First-principles data

| formula | symmetry | theory | lowest Γ-point optical phonon frequency from a machine-learned potential (negative if imaginary) [cm⁻¹] | MLIP highest zone-center phonon frequency without the non-analytical correction [cm⁻¹] | minimum phonon frequency over cell-doubling q-points with a machine-learned interatomic potential (negative values denote imaginary frequencies) [cm⁻¹] | largest imaginary phonon frequency from a machine-learning potential (given as negative, 0 if none) [cm⁻¹] | maximum phonon frequency (machine-learning potential) [cm⁻¹] | ⟨ωph⟩ (ML potential) [cm⁻¹] |
|---|---|---|---|---|---|---|---|---|
| trigonal Bi2PtO6 | P312 | PET-MAD, harmonic, on a structure that the potential relaxed and DFT didn't | 65 | 612 | 33 | 0 | 631 | 323 |